First-principles data

At the r²SCAN+SOC level, a V_Pt^× center in cubic MgPt6Pd (space group Fm-3m) (32-site supercell, all Δμ = 0 relative to the elemental phases) (remark: doubtful) shows a formation enthalpy of 1.5 eV. According to r²SCAN+SOC, a (010)-oriented surface of monoclinic Mg2PdAu6 (space group C2/m) (slab thickness = 5.9 Å) has a density of states N(E) averaged over approximately EF ± 0.2 eV of 0.378 states/eV per atom. According to hybrid DFT (HSE06), a (100)-oriented surface of tetragonal Cs2MgI4 (space group I4/mmm) (slab thickness = 11.6 Å) has a calculated VBM–CBM gap of 3.5 eV. At the DFT (r2SCAN) level, a Sb_As^× center (site 2 of 6) in rhombohedral Ga3AlAs3Sb (space group R3m) (48-site supercell, all Δμ = 0 relative to the elemental phases) shows a formation enthalpy of 0.5 eV. At the TASK level, a (100)-oriented surface of tetragonal LaRhNiSi2 (space group P4/nmm) (slab thickness = 6.1 Å) shows a density of states N(E) averaged over approximately EF ± 0.2 eV of 0.787 states/eV per atom. At the DFT (PBEsol) level, a V_Te^× center in monoclinic Ge2STe (space group Cc) (32-atom supercell) shows a calculated HOMO-LUMO gap of 0.166 eV. According to r²SCAN+SOC, Al substituting for Zn in Sr5Mg4Zn (space group P4/mmm) (1 in 4) (remark: doubtful: it includes the strain energy of another functional's geometry) has a ΔE_sub of 0.0 eV. According to r²SCAN+SOC, a Nb_Al center in D0c Pt3Al (dopant: Nb, 12.5%) (remark: doubtful) has a density of states N(E) averaged over approximately EF ± 0.4 eV of 0.508 states/eV per atom. According to MS-B86bl, the (110) surface of TaMoN (space group P4/nmm) (10.8 Å film) has a work function φ of 3.6 eV. According to hybrid DFT (HSE06), a (010)-oriented surface of orthorhombic In3Al2P4As (space group Imm2) (slab thickness = 6.1 Å) has an IP of 5.5 eV. At the r²SCAN+D3(BJ)-ATM+SOC level, a Cd_Zn center (next to 2 Ge and 1 Zn) in orthorhombic La2Zn3Ge (space group Pmm2) (1-in-12 replacement) (remark: doubtful: it includes the strain energy of another functional's geometry) shows a ΔE_sub of 0.3 eV. According to DFT (PBEsol), Mn substituting for Ru (next to 3 Al, 1 Co, 7 Cu and 3 Ru) in Ru2CoCu4Al (space group R3m) (1 in 8) has a ΔE_sub of -0.1 eV. According to DFT (PBEsol), a (100)-oriented surface of eta-UO3 (slab thickness = 7.8 Å) has an electron affinity (EA) of 5.7 eV. According to hybrid DFT (HSE06), a Bi_Nb center (site 2 of 3) in orthorhombic TaNb3N4 (space group Amm2) (1-in-9 replacement) has a calculated HOMO-LUMO gap of 0.128 eV. According to SOGGA, a (010)-oriented surface of monoclinic Sr2Ga2Al (space group C2/m) (slab thickness = 9.2 Å) (remark: doubtful: it includes the strain energy of another functional's geometry) has a surface formation energy of 0.9 J m⁻². At the r²SCAN+rVV10 level, a Mg_Ti center (next to 6 Pt, 4 Ti and 2 Zn) in orthorhombic Ti3Pt2Zn (space group Pmma) (1-in-12 replacement) shows a density of states N(E) averaged over approximately EF ± 0.4 eV of 0.650 states/eV per atom, a spin polarization near EF of 11.67 %, a total spin magnetic moment of the cell of 6.897 Bohr magnetons and a maximum local spin moment of 0.684 Bohr magnetons.